Calculated properties

According to GGA-PBEsol, Al2B2GaN6Sc [Cm] (remark: doubtful: it includes the strain energy of another functional's geometry) has a mixing enthalpy with respect to Cm GaAl3B2N6 and Cm GaSc3B2N6 of 35.33 meV/atom.